adsorbed NH₂NH on Ru(0001) bearing 1.3 preadsorbed 1,1,1,5,5,5-hexafluoroacetylacetonate (hfac) groups per nm², 1.59 nm² cell, hfac: hexafluoroacetylacetonate by rev-vdW-DF2 (remark: this method missed its lab check on clean surfaces; the clean surface's cell may differ in width) → E_ads − E_ads(clean surface), positive if weaker -0.44 eV